Relaxed structures from a DFT study of these cases:
- an N vacancy with added H near the interface of Al2O3 on GaN(0001)
- an N vacancy near the interface of Al2O3 on GaN(0001)

They can include metastable forms and reference structures, such as a clean host or a free molecule. Learned potentials proposed many of the starting structures, and made any amorphous part.

A periodic cell (Al52Ga75H5N74O79, charge +4), relaxed in r2SCAN:
285
Lattice="11.4785 0 0 -0.4415 11.47 0 -0.3313 -0.3754 23.6772" pbc="T T T"
N 7.877 5.521 0.043
N 8.757 2.478 0.122
N 2.546 4.04 0.084
N 0.815 10.118 0.082
N 6.553 0.198 0.246
N 0.35 1.719 0.211
N 10.967 4.809 0.157
N 4.762 6.289 0.187
N 6.979 8.578 0.162
N 3.915 9.378 0.216
N 1.691 7.091 0.278
N 10.06 7.861 0.31
N 9.177 10.925 0.302
Ga 5.18 1.518 0.684
Ga 2.169 2.231 0.707
Ga 7.372 3.767 0.683
Ga 10.485 3.034 0.793
Ga 4.329 4.493 0.76
Ga 1.24 5.273 0.817
Ga 9.583 6.035 0.817
Ga 6.57 6.776 0.783
Ga 3.488 7.592 0.841
Ga 5.682 9.854 0.833
Ga 2.567 10.659 0.764
Ga 10.982 11.374 0.824
Ga 8.31 0.757 0.863
Ga 0.351 8.386 0.863
Ga 8.697 9.117 0.894
N 5.18 1.49 2.677
N 2.1 2.251 2.686
N 10.492 3.017 2.747
N 7.388 3.774 2.689
N 4.3 4.532 2.726
N 6.524 6.827 2.749
N 2.535 10.669 2.731
N 8.281 0.734 2.795
N 1.218 5.309 2.764
N 9.598 6.06 2.769
N 3.429 7.602 2.783
N 0.342 8.374 2.801
N 8.713 9.135 2.823
N 5.644 9.896 2.775
N 10.943 11.424 2.769
Ga 3.423 0.99 3.336
Ga 5.632 3.263 3.336
Ga 6.497 0.228 3.361
Ga 0.344 1.747 3.369
Ga 8.712 2.53 3.371
Ga 2.54 4.024 3.356
Ga 10.927 4.8 3.385
Ga 7.831 5.542 3.372
Ga 4.757 6.311 3.361
Ga 1.662 7.088 3.4
Ga 10.039 7.845 3.394
Ga 6.946 8.609 3.407
Ga 3.865 9.403 3.367
Ga 0.785 10.162 3.403
Ga 9.166 10.926 3.405
N 6.487 0.236 5.322
N 3.391 1.004 5.309
N 8.702 2.528 5.34
N 5.609 3.286 5.311
N 2.509 4.049 5.329
N 7.821 5.572 5.343
N 4.732 6.339 5.334
N 3.842 9.419 5.335
N 0.314 1.756 5.351
N 10.905 4.816 5.354
N 1.633 7.103 5.37
N 10.018 7.858 5.36
N 6.933 8.635 5.366
N 0.747 10.17 5.363
N 9.147 10.927 5.373
Ga 8.25 0.741 5.943
Ga 5.157 1.506 5.926
Ga 4.277 4.553 5.928
Ga 3.414 7.629 5.918
Ga 5.613 9.928 5.945
Ga 2.514 10.697 5.937
Ga 11.346 -0.024 5.98
Ga 2.079 2.276 5.959
Ga 10.463 3.037 5.96
Ga 7.368 3.795 5.953
Ga 1.184 5.312 5.961
Ga 9.575 6.081 5.985
Ga 6.499 6.847 5.954
Ga 0.292 8.385 5.951
Ga 8.702 9.135 5.977
N 8.235 0.74 7.915
N 5.126 1.515 7.884
N 10.451 3.056 7.941
N 7.352 3.805 7.922
N 4.244 4.575 7.907
N 6.479 6.869 7.928
N 3.391 7.654 7.904
N 0.27 8.39 7.935
N 5.599 9.95 7.918
N 2.481 10.713 7.905
N 11.329 -0.023 7.992
N 2.057 2.314 7.953
N 1.149 5.345 7.973
N 9.555 6.093 7.974
N 8.692 9.126 7.962
Ga 1.619 7.145 8.401
Ga 6.457 0.28 8.534
Ga 3.377 1.02 8.532
Ga 0.292 1.792 8.521
Ga 8.678 2.52 8.523
Ga 5.574 3.287 8.492
Ga 4.71 6.354 8.465
Ga 6.903 8.662 8.534
Ga 3.824 9.462 8.472
Ga 0.752 10.146 8.536
Ga 9.081 10.92 8.53
Ga 2.493 4.102 8.568
Ga 10.857 4.828 8.602
Ga 7.782 5.585 8.563
Ga 10.011 7.859 8.62
N 5.537 3.297 10.434
N 4.659 6.381 10.44
O 1.665 7.219 10.403
N 3.776 9.491 10.44
N 6.418 0.334 10.498
N 3.326 1.037 10.5
N 0.277 1.768 10.543
N 8.677 2.517 10.468
N 6.857 8.692 10.521
N 9.08 10.893 10.548
N 2.451 4.198 10.622
N 10.837 4.838 10.641
N 7.717 5.595 10.557
N 10.015 7.824 10.624
N 0.73 10.105 10.552
Ga 11.302 -0.054 10.807
Ga 3.448 7.721 10.922
Ga 7.309 3.759 11.045
Ga 2.051 2.339 11.094
Ga 10.392 3.009 11.138
Ga 4.303 4.593 11.07
Ga 6.394 6.901 11.066
Ga 5.548 10.036 11.052
Ga 2.465 10.735 11.126
Ga 8.192 0.757 11.192
Ga 5.066 1.571 11.165
Ga 1.086 5.481 11.165
Ga 8.633 9.104 11.154
Ga 9.455 6.07 11.295
Ga 0.194 8.4 11.425
O 0.708 6.679 12.641
H 8.234 0.633 12.727
O 7.252 3.245 12.834
O 1.882 2.448 12.943
O 4.904 4.723 12.871
O 3.722 7.703 12.911
O 5.207 10.182 12.867
O 4.656 1.869 13.008
O 6.105 7.196 12.985
O 8.588 8.65 12.995
O 2.408 10.755 13.019
O 10.305 2.757 13.05
O 8.91 6.002 13.12
O -0.117 9.361 13.11
H 2.926 8.025 13.36
Al 5.62 3.222 13.766
Al 4.369 6.096 13.81
Al 7.725 7.215 13.801
Al 5.293 8.724 13.843
Al 0.37 2.288 13.851
Al 8.637 2.801 13.883
Al 0.903 10.632 13.99
Al 3.989 11.108 14.046
O 0.059 0.509 14.064
Al 9.968 8.906 14.081
Al 0.989 6.111 14.293
Al 3.044 2.269 14.361
O 2.709 5.885 14.428
O -0.229 4.907 14.667
O 8.684 1.27 14.834
Al 9.536 5.612 14.8
O 6.776 8.564 14.925
O 4.202 3.501 14.994
O 4.142 9.468 14.98
O 5.679 0.39 15.051
O 3.321 0.697 15.145
O 8.937 3.994 15.103
O 9.862 7.46 15.074
O 6.723 2.915 15.201
O 9.323 10.125 15.207
Al 10.155 0.374 15.251
O 1.406 2.562 15.297
O 7.47 6.027 15.371
O 4.812 6.697 15.412
O 0.96 9.971 15.536
Al 7.084 1.127 15.667
Al 7.835 9.555 16.027
O 1.047 6.412 16.134
Al 7.509 4.194 16.233
Al 2.907 6.473 16.206
Al 6.409 7.238 16.242
Al 4.594 0.848 16.545
Al 0.018 5.017 16.484
O 10.69 1.375 16.618
O 7.251 11.026 16.639
Al 4.408 3.915 16.722
Al 4.086 9.216 16.72
O 9.912 5.741 16.836
O 2.678 8.147 16.847
Al 0.885 2.05 16.892
Al 9.707 7.507 17.048
O 8.022 8.102 17.001
Al 1.124 9.117 16.98
O 6.232 1.47 17.254
O 3.86 2.345 17.325
O 6.019 4.571 17.307
O 3.259 5.154 17.342
O 5.385 8.155 17.415
O -0.586 8.776 17.431
O 0.223 3.606 17.478
O 4.048 10.783 17.529
O 8.636 3.759 17.667
Al 9.718 2.38 17.855
Al 7.191 0.37 18.144
O 1.663 1.378 18.279
O 8.676 1.124 18.576
O 1.634 9.822 18.56
Al 9.139 5.255 18.696
O 9.718 7.085 18.91
Al 3.393 2.312 19.057
Al 5.101 7.7 19.129
Al 10.373 9.336 19.081
Al 5.942 4.653 19.199
Al 1.64 -0.062 19.316
Al 2.957 5.334 19.317
O 4.681 6.013 19.337
O 1.648 6.623 19.34
O 8.758 10.074 19.299
O 5.988 10.811 19.331
O -0.545 11.03 19.273
O 10.682 2.181 19.357
O 2.2 3.684 19.371
O 10.77 4.917 19.435
Al 0.389 3.49 19.458
O 3.775 8.811 19.483
Al 4.173 10.644 19.46
Al 9.953 0.512 19.663
O 3.495 0.585 19.688
O 4.886 3.277 19.655
O 7.604 5.147 19.668
Al 1.964 8.403 19.702
Al -0.2 6.638 19.83
Al 7.203 9.67 19.889
O 6.557 8.09 19.95
O 0.108 8.456 20.076
O 1.628 -0.293 21.183
O 6.772 2.091 21.329
O 0.562 3.62 21.333
O 3.07 5.184 21.276
O 9.367 0.649 21.369
O 4.024 10.602 21.393
O 3.445 2.318 21.536
O 5.839 4.804 21.507
O 2.041 8.615 21.505
Al 5.29 2.96 21.567
O 9.002 3.856 21.585
O 10.787 6.306 21.558
O 7.324 9.753 21.646
Al 3.224 0.47 21.72
Al 7.642 5.14 21.66
O 8.059 6.925 21.722
O 4.862 7.643 21.736
O 10.083 9.287 21.77
Al 0.503 9.596 21.835
Al 8.375 2.145 21.917
Al 2.278 3.681 21.872
Al 6.67 8.077 21.91
Al 10.633 4.519 21.967
Al 4.501 5.906 22.009
Al 3.679 8.985 22.045
Al 9.658 7.542 22.162
Al 8.82 10.507 22.165
H 6.253 -0.207 22.902
H -0.007 1.324 22.867
H 1.361 6.75 22.935
N 5.283 2.896 23.649
N 3.113 0.546 23.673

A periodic cell (Al52Ga75H5N74O79, charge +4), relaxed in r2SCAN:
285
Lattice="11.4785 0 0 -0.4415 11.47 0 -0.3313 -0.3754 23.6772" pbc="T T T"
N 7.859 5.511 0.041
N 8.745 2.47 0.12
N 2.534 4.027 0.069
N 10.952 4.802 0.149
N 0.801 10.106 0.068
N 6.541 0.189 0.237
N 0.337 1.711 0.204
N 4.747 6.279 0.186
N 6.963 8.57 0.157
N 3.898 9.367 0.21
N 1.679 7.082 0.271
N 10.041 7.855 0.312
N 9.163 10.92 0.292
Ga 5.164 1.501 0.675
Ga 2.158 2.222 0.701
Ga 7.356 3.756 0.68
Ga 10.475 3.027 0.788
Ga 4.315 4.482 0.754
Ga 1.229 5.263 0.805
Ga 9.569 6.025 0.813
Ga 6.556 6.768 0.781
Ga 3.476 7.582 0.841
Ga 5.668 9.846 0.826
Ga 2.55 10.646 0.761
Ga 10.971 11.364 0.815
Ga 8.298 0.75 0.861
Ga 0.339 8.375 0.856
Ga 8.681 9.113 0.891
N 5.181 1.483 2.667
N 2.104 2.245 2.68
N 10.494 3.012 2.742
N 7.387 3.769 2.682
N 4.303 4.524 2.718
N 6.527 6.822 2.743
N 2.536 10.662 2.725
N 8.283 0.729 2.79
N 1.222 5.303 2.752
N 9.6 6.053 2.763
N 3.433 7.595 2.779
N 0.345 8.369 2.794
N 8.715 9.133 2.819
N 5.646 9.891 2.765
N 10.947 11.418 2.762
Ga 3.427 0.983 3.331
Ga 5.633 3.256 3.333
Ga 6.499 0.222 3.358
Ga 0.348 1.743 3.363
Ga 8.714 2.526 3.366
Ga 2.545 4.021 3.351
Ga 10.933 4.797 3.379
Ga 7.833 5.537 3.369
Ga 4.763 6.304 3.358
Ga 1.667 7.081 3.394
Ga 10.042 7.84 3.386
Ga 6.947 8.605 3.403
Ga 3.87 9.396 3.362
Ga 0.788 10.156 3.401
Ga 9.171 10.924 3.401
N 6.503 0.234 5.317
N 3.412 1.001 5.302
N 0.334 1.758 5.349
N 8.717 2.53 5.332
N 5.625 3.284 5.307
N 2.53 4.052 5.323
N 10.926 4.819 5.346
N 7.839 5.571 5.337
N 4.756 6.336 5.327
N 10.039 7.855 5.349
N 3.866 9.414 5.324
N 1.655 7.098 5.361
N 6.951 8.635 5.358
N 0.768 10.166 5.365
N 9.168 10.931 5.371
Ga 8.265 0.744 5.938
Ga 5.178 1.505 5.927
Ga 2.107 2.278 5.947
Ga 10.476 3.043 5.947
Ga 4.299 4.556 5.931
Ga 3.439 7.625 5.914
Ga 0.315 8.373 5.944
Ga 5.633 9.925 5.95
Ga 2.546 10.69 5.931
Ga 11.369 -0.023 5.974
Ga 7.384 3.796 5.952
Ga 1.206 5.312 5.963
Ga 9.594 6.08 5.98
Ga 6.521 6.848 5.957
Ga 8.723 9.133 5.963
N 8.26 0.749 7.909
N 5.158 1.518 7.886
N 2.103 2.323 7.939
N 10.471 3.075 7.926
N 7.379 3.809 7.921
N 4.281 4.584 7.907
N 6.523 6.878 7.926
N 3.433 7.65 7.888
N 0.309 8.373 7.928
N 8.735 9.132 7.938
N 5.635 9.95 7.92
N 2.537 10.704 7.895
N -0.108 -0.012 8.007
N 1.184 5.346 7.979
N 9.588 6.096 7.965
Ga 1.678 7.143 8.413
Ga 6.484 0.28 8.541
Ga 3.41 1.013 8.527
Ga 0.332 1.834 8.479
Ga 8.706 2.529 8.523
Ga 5.603 3.293 8.498
Ga 4.754 6.368 8.483
Ga 6.953 8.671 8.539
Ga 3.869 9.439 8.498
Ga 0.81 10.129 8.492
Ga 9.1 10.922 8.504
Ga 2.536 4.11 8.571
Ga 10.888 4.84 8.606
Ga 7.818 5.587 8.569
Ga 10.039 7.861 8.61
N 5.569 3.3 10.444
N 4.741 6.393 10.433
O 1.744 7.212 10.414
N 6.457 0.343 10.509
N 3.353 1.023 10.494
N 0.322 1.818 10.494
N 8.715 2.53 10.47
N 6.953 8.726 10.511
N 3.84 9.467 10.457
N 0.781 10.095 10.497
N 9.144 10.925 10.518
Ga -0.099 -0.009 10.6
N 2.502 4.207 10.639
N 7.782 5.588 10.556
N 10.056 7.832 10.609
N 10.88 4.85 10.662
Ga 2.091 2.343 11.079
Ga 10.427 3.017 11.144
Ga 7.342 3.766 11.053
Ga 4.362 4.625 11.074
Ga 6.483 6.919 11.083
Ga 3.56 7.716 11.1
Ga 5.611 10.033 11.065
Ga 2.512 10.702 11.115
Ga 8.242 0.767 11.183
Ga 5.086 1.572 11.162
Ga 1.133 5.493 11.162
Ga 8.719 9.152 11.184
Ga 9.498 6.085 11.32
Ga 0.29 8.345 11.316
H 10.757 10.157 12.531
O 0.682 6.778 12.625
H 8.302 0.637 12.717
O 7.243 3.236 12.841
O 1.856 2.369 12.924
O 4.89 4.741 12.906
O 6.432 7.339 12.908
O 3.9 7.597 12.932
O 5.288 10.163 12.893
O 4.613 1.893 13.002
O -0.102 9.572 12.988
O 2.486 10.669 12.991
O 10.313 2.736 13.071
O 8.895 8.936 13.065
O 8.971 6.112 13.159
Al 8 7.545 13.738
Al 5.593 3.241 13.772
Al 4.2 6.07 13.809
Al 5.282 8.59 13.761
Al 0.371 2.283 13.875
Al 8.623 2.799 13.898
Al 4.034 10.989 14.011
O 0.107 0.506 14.213
Al 3.036 2.2 14.311
Al 0.935 6.242 14.286
Al 1.205 10.871 14.261
Al 10.307 9.074 14.417
O 2.6 5.799 14.496
O -0.262 5.047 14.727
O 8.611 1.259 14.854
Al 9.433 5.634 14.88
O 6.83 8.535 14.922
O 2.989 0.482 15.042
O 4.158 3.416 15.008
O 4.252 9.461 14.997
O 5.44 0.547 15.097
O 8.936 3.969 15.126
O 9.696 7.551 15.121
O 6.688 2.923 15.209
Al 10.121 0.456 15.308
O 1.423 2.606 15.29
O 0.609 9.535 15.294
O 4.801 6.637 15.38
O 9.342 10.215 15.404
O 7.513 5.935 15.612
Al 6.979 1.144 15.659
Al 7.807 9.568 16.046
Al 2.932 6.486 16.185
O 0.972 6.664 16.154
Al 6.409 7.212 16.211
Al 7.464 4.196 16.266
Al 0.027 5.157 16.517
O 10.666 1.528 16.605
O 7.06 11.005 16.574
Al 4.569 0.848 16.672
Al 4.337 3.891 16.722
Al 4.129 9.209 16.718
O 2.726 8.16 16.785
Al 0.88 2.175 16.902
O 9.896 5.771 16.891
Al 1.03 8.809 16.877
Al 9.564 7.5 17.142
O 7.938 8.167 17.093
O 6.19 1.482 17.297
O 3.776 2.317 17.341
O 5.934 4.48 17.344
O 3.184 5.15 17.326
O 5.36 8.096 17.406
O 0.319 3.75 17.498
O 10.805 8.719 17.451
O 4.028 10.764 17.546
O 8.59 3.771 17.696
Al 9.638 2.387 17.854
Al 7.151 0.336 18.127
O 1.604 1.384 18.265
O 1.544 9.743 18.428
O 8.658 1.068 18.516
Al 9.086 5.243 18.738
O 9.63 7.065 18.979
Al 3.355 2.297 19.113
Al 5.07 7.67 19.12
Al 10.359 9.358 19.076
Al 1.621 -0.109 19.23
Al 5.892 4.616 19.199
O -0.572 11.045 19.23
O 10.631 2.208 19.324
Al 2.906 5.337 19.319
O 4.632 5.987 19.336
O 1.589 6.622 19.305
O 8.74 10.074 19.303
O 5.972 10.781 19.328
O 2.18 3.678 19.404
Al 0.356 3.506 19.454
O 10.715 4.913 19.484
O 3.738 8.796 19.455
Al 4.163 10.614 19.481
O 3.455 0.536 19.644
Al 9.932 0.517 19.646
O 4.86 3.233 19.676
O 7.544 5.127 19.686
Al 1.923 8.405 19.665
Al -0.257 6.641 19.849
Al 7.191 9.636 19.878
O 6.519 8.069 19.952
O 0.073 8.46 20.074
O 1.164 11.13 21.129
O 6.756 2.07 21.327
O 0.527 3.601 21.331
O 3.025 5.188 21.278
O 9.35 0.649 21.351
O 3.997 10.583 21.385
O 3.395 2.281 21.497
O 5.797 4.783 21.517
O 2.019 8.59 21.479
Al 5.272 2.937 21.574
O 8.972 3.851 21.584
O 10.771 6.313 21.579
O 7.305 9.738 21.636
Al 3.176 0.437 21.708
Al 7.603 5.128 21.665
O 8.03 6.912 21.724
O 4.832 7.628 21.73
O 10.056 9.279 21.767
Al 0.478 9.57 21.82
Al 8.357 2.139 21.918
Al 2.246 3.667 21.854
Al 6.642 8.065 21.909
Al 10.605 4.517 21.956
Al 4.467 5.893 22.009
Al 3.647 8.963 22.042
Al 9.625 7.538 22.167
Al 8.797 10.503 22.153
H 6.246 -0.215 22.893
H -0.02 1.321 22.86
H 1.352 6.742 22.928
N 5.263 2.878 23.637
N 3.092 0.53 23.659

A periodic cell (Al52Ga75H5N74O79, charge +3, net moment 1 μB), relaxed in r2SCAN:
285
Lattice="11.4785 0 0 -0.4415 11.47 0 -0.3313 -0.3754 23.6772" pbc="T T T"
N 7.903 5.521 0.036
N 8.779 2.48 0.121
N 2.57 4.031 0.102
N 0.842 10.108 0.054
N 6.577 0.2 0.235
N 0.373 1.717 0.201
N 10.989 4.805 0.175
N 4.786 6.283 0.183
N 7.005 8.575 0.151
N 3.948 9.377 0.21
N 1.715 7.086 0.262
N 10.085 7.849 0.289
N 9.199 10.905 0.304
Ga 5.205 1.515 0.692
Ga 2.193 2.217 0.714
Ga 7.397 3.769 0.689
Ga 10.505 3.027 0.8
Ga 4.354 4.493 0.772
Ga 1.264 5.274 0.823
Ga 9.603 6.037 0.825
Ga 6.592 6.78 0.783
Ga 3.512 7.594 0.834
Ga 0.373 8.385 0.849
Ga 5.713 9.857 0.832
Ga 2.589 10.652 0.756
Ga 11.007 11.367 0.808
Ga 8.334 0.754 0.854
Ga 8.721 9.103 0.893
N 11.4 -0.032 2.747
N 5.195 1.506 2.67
N 2.116 2.264 2.678
N 10.503 3.032 2.741
N 7.401 3.792 2.682
N 4.314 4.548 2.724
N 6.536 6.844 2.74
N 2.549 10.684 2.715
N 8.293 0.751 2.777
N 1.233 5.326 2.757
N 9.611 6.077 2.766
N 3.441 7.618 2.768
N 0.355 8.39 2.781
N 8.728 9.145 2.812
N 5.66 9.914 2.764
Ga 3.437 1.004 3.336
Ga 5.645 3.279 3.338
Ga 6.512 0.247 3.362
Ga 0.356 1.762 3.361
Ga 8.722 2.544 3.371
Ga 2.551 4.04 3.359
Ga 10.941 4.816 3.385
Ga 7.842 5.561 3.373
Ga 4.768 6.332 3.362
Ga 1.674 7.108 3.396
Ga 10.056 7.865 3.396
Ga 6.96 8.629 3.406
Ga 3.878 9.42 3.36
Ga 0.798 10.179 3.396
Ga 9.177 10.944 3.39
N 6.489 0.272 5.312
N 3.397 1.039 5.296
N 0.317 1.796 5.322
N 8.701 2.56 5.328
N 5.612 3.319 5.299
N 2.509 4.086 5.319
N 10.913 4.852 5.342
N 7.824 5.608 5.331
N 4.733 6.376 5.322
N 10.027 7.897 5.349
N 3.844 9.45 5.314
N 0.752 10.205 5.344
N 9.144 10.968 5.341
N 1.633 7.138 5.352
N 6.938 8.675 5.352
Ga 5.161 1.541 5.931
Ga 7.368 3.83 5.948
Ga 4.279 4.588 5.922
Ga 6.501 6.889 5.947
Ga 3.408 7.666 5.917
Ga 5.608 9.965 5.943
Ga 2.52 10.73 5.935
Ga 11.342 0.019 5.96
Ga 8.251 0.773 5.953
Ga 2.076 2.309 5.953
Ga 10.464 3.071 5.951
Ga 1.188 5.355 5.967
Ga 9.583 6.119 5.974
Ga 0.302 8.425 5.955
Ga 8.709 9.184 5.968
N 11.308 0.048 7.92
N 8.22 0.788 7.917
N 5.124 1.57 7.883
N 2.042 2.361 7.925
N 10.433 3.111 7.911
N 7.337 3.86 7.905
N 4.237 4.624 7.881
N 9.558 6.147 7.947
N 6.474 6.935 7.904
N 3.366 7.701 7.885
N 0.274 8.454 7.93
N 8.7 9.2 7.932
N 5.577 10.001 7.899
N 2.486 10.763 7.886
N 1.145 5.407 7.974
Ga 4.694 6.412 8.445
Ga 1.61 7.209 8.444
Ga 6.439 0.319 8.549
Ga 3.365 1.073 8.518
Ga 0.266 1.835 8.528
Ga 8.666 2.577 8.512
Ga 5.561 3.347 8.496
Ga 7.78 5.645 8.529
Ga 6.91 8.742 8.508
Ga 3.809 9.493 8.493
Ga 0.723 10.253 8.51
Ga 2.488 4.143 8.551
Ga 10.849 4.871 8.589
Ga 10.002 7.922 8.582
Ga 9.104 10.993 8.564
N 5.515 3.377 10.442
N 4.644 6.444 10.375
N 3.762 9.507 10.444
N 6.365 0.373 10.52
N 3.304 1.105 10.479
N 0.239 1.891 10.481
N 8.642 2.599 10.451
N 7.731 5.676 10.498
O 1.595 7.278 10.506
N 6.877 8.791 10.463
N 0.715 10.267 10.451
N 9.06 10.99 10.541
N 2.45 4.244 10.58
N 10.82 4.897 10.629
N 10.008 7.906 10.579
Ga 7.295 3.86 11.017
Ga 6.387 6.985 10.959
Ga 8.16 0.827 11.147
Ga 2 2.393 11.056
Ga 4.28 4.694 11.068
Ga 1.075 5.471 11.125
Ga 3.465 7.754 11.077
Ga 8.636 9.202 11.141
Ga 5.527 10.055 11.097
Ga 2.454 10.785 11.078
Ga 11.281 0.09 11.169
Ga 5.024 1.644 11.157
Ga 10.354 3.065 11.155
Ga 0.166 8.641 11.229
Ga 9.462 6.14 11.252
H 8.073 0.886 12.694
O 7.191 3.486 12.824
O 0.837 6.457 12.844
O 6.229 7.349 12.761
O 1.807 2.521 12.91
O 4.627 4.793 12.917
H 1.668 6.984 12.883
O 3.563 7.507 12.908
O 5.133 10.05 12.908
O 4.579 1.979 13.004
O 8.769 8.671 12.997
O 2.43 10.801 12.959
O 10.209 2.794 13.086
O 9.022 6.035 13.08
O 0.062 9.302 13.062
Al 7.748 7.301 13.597
Al 5.539 3.347 13.717
Al 0.309 2.321 13.844
Al 5.1 8.444 13.833
Al 8.457 2.744 13.899
Al 3.901 6.058 13.934
Al 0.961 10.686 13.968
Al 3.95 10.929 14.023
Al 10.17 8.867 14.075
O 0.095 0.541 14.154
Al 3.021 2.295 14.256
Al 0.534 6.285 14.688
O 8.658 1.149 14.78
O 11.011 4.839 14.849
Al 9.233 5.455 14.835
O 2.359 6.026 14.842
O 6.731 8.69 14.837
O 3.13 0.67 15.048
O 6.62 2.702 15.009
O 4.116 3.557 15.014
O 4.011 9.383 14.991
O 7.656 6.306 15.095
O 4.978 6.83 15.069
O 10.505 7.419 15.052
O 5.497 0.308 15.187
Al 10.157 0.32 15.231
O 9.397 10.06 15.177
O 1.375 2.612 15.287
O 8.711 3.83 15.286
O 0.969 9.981 15.522
Al 7.034 0.971 15.56
Al 7.851 9.55 15.906
Al 6.482 7.288 16.024
Al 4.247 0.657 16.444
Al 7.436 3.426 16.596
Al -0.347 4.801 16.64
Al 2.45 6.335 16.596
O 7.196 10.965 16.602
O 10.686 1.214 16.658
Al 4.428 3.854 16.721
O 0.711 6.183 16.666
Al 4.049 9.066 16.696
Al 0.868 1.912 16.806
O 9.604 5.718 16.892
O 2.563 8.07 16.943
O 8.14 8.123 16.871
Al 9.808 7.5 17.038
Al 1.104 9.211 17.014
O 6.877 1.778 17.183
O 4.087 2.206 17.334
O 6.057 4.414 17.321
O 5.4 8.023 17.324
O 3.304 5.061 17.446
O 0.07 3.366 17.533
O -0.563 8.822 17.465
O 4.012 10.694 17.498
O 8.766 3.593 17.879
Al 9.903 2.258 17.985
Al 7.369 0.403 18.098
O 1.779 1.227 18.107
O 1.706 9.815 18.594
O 8.852 0.998 18.681
Al 9.12 5.24 18.683
O 9.803 7.135 18.932
Al 3.464 2.257 19.035
Al 5.172 7.652 19.057
Al 10.366 9.215 19.144
Al 5.968 4.626 19.215
O 6.019 10.879 19.245
Al 1.674 -0.09 19.316
O 10.831 4.914 19.331
O -0.482 10.914 19.335
O 2.221 3.581 19.351
Al 3.033 5.238 19.393
O 4.739 5.982 19.358
O 1.753 6.563 19.38
O 3.852 8.771 19.43
O 8.794 10.019 19.399
Al 4.204 10.613 19.419
O 10.851 2.045 19.521
Al 0.416 3.456 19.506
O 3.535 0.568 19.689
O 4.893 3.266 19.663
O 7.612 5.162 19.667
Al 2.044 8.364 19.688
Al 10.061 0.402 19.782
Al -0.123 6.6 19.812
O 6.578 8.121 19.92
Al 7.189 9.716 19.89
O 0.198 8.405 20.101
O 1.682 -0.302 21.189
O 6.804 2.086 21.323
O 0.606 3.674 21.349
O 3.134 5.114 21.286
O 9.405 0.614 21.442
O 4.081 10.579 21.363
O 5.875 4.777 21.51
O 10.8 6.266 21.529
O 2.117 8.604 21.491
O 3.485 2.292 21.56
Al 5.32 2.942 21.601
O 9.039 3.847 21.573
Al 3.272 0.446 21.722
Al 7.671 5.131 21.668
O 8.077 6.921 21.703
O 4.902 7.622 21.735
O 10.104 9.252 21.746
O 7.296 9.771 21.653
Al 0.554 9.567 21.803
Al 8.408 2.127 21.92
Al 2.315 3.643 21.912
Al 6.693 8.076 21.896
Al 10.656 4.511 22.005
Al 4.547 5.889 22.013
Al 3.737 8.974 22.047
Al 9.686 7.515 22.142
Al 8.827 10.458 22.175
H 6.276 -0.207 22.891
H 0.011 1.321 22.858
H 1.387 6.742 22.919
N 3.144 0.536 23.67
N 5.309 2.894 23.652
